compound & symmetry & theory & calculated energy gap [eV] \\
\hline
cubic CSe$_2$ & Pa$\bar{3}$ & GW (G0W0 from r2SCAN) & 5.18 \\